Simulation summary

Within ωB97X-D3(BJ), the gas-phase protolysis Ir(acac)(CO)2 + (CH3)3CNH2 → Ir((CH3)3CNH)(CO)2 + Hacac (Hacac: acetylacetone (enol), acac: acetylacetonate) is found to have a length of the newly formed Ir–N bond in the first product of 1.91 Å, a Mayer bond order (MBO) of the newly formed Ir–N bond in the first product of 1.13, an Ir Hirshfeld charge (first product) of 0.07 e, a r_H–O (new bond in product 2) of 1.01 Å and a Mayer bond order (MBO) of the newly formed H–O bond in the second product of 0.86.